According to r²SCAN, monoclinic Cu<sub>2</sub>B<sub>2</sub>Se<sub>3</sub>S (C2) has a net spin moment of 0.00 μ_B/atom.
According to GGA-PBEsol, orthorhombic YSc<sub>2</sub>Rh (Pnma) has a net spin moment of 0.00 μ_B/atom.
At the GGA-PBEsol level, tetragonal TaNi<sub>5</sub>Zn<sub>2</sub> (I4/mmm) shows a net spin moment of 0.00 μ_B/atom.
At the r²SCAN level, trigonal Sc<sub>9</sub>In<sub>3</sub>O<sub>2</sub> (P-3m1) shows a net spin moment of 0.27 μ_B/atom.
According to HSE, hexagonal Mg<sub>3</sub>BN<sub>3</sub> (P6<sub>3</sub>/mmc) has a net spin moment of 0.00 μ_B/atom.
According to r²SCAN, Sc4V2O9 (P-3c1) (remark: the magnetic order is undecided) has a net spin moment of 0.27 μ_B/atom.
At the r²SCAN level, hexagonal MnFeGa (P6<sub>3</sub>/mmc) shows a net spin moment of 2.00 μ_B/atom.
According to r2SCAN+rVV10, orthorhombic LiSn<sub>2</sub>Te<sub>3</sub> (Immm) has a net spin moment of 0.00 μ_B/atom.
At the HSE level, Cd2SnSiAs4 (I-4) shows a net spin moment of 0.00 μ_B/atom.
According to r²SCAN, hexagonal NdPO<sub>4</sub> (P6<sub>2</sub>22) (remark: 4f moments left out) has a net spin moment of 0.00 μ_B/atom.
At the DFT-LDA level, IrAl3 (P63/mmc) shows a net spin moment of 0.00 μ_B/atom.
At the r²SCAN level, trigonal CsPbLaF<sub>6</sub> (P3) shows a net spin moment of 0.00 μ_B/atom.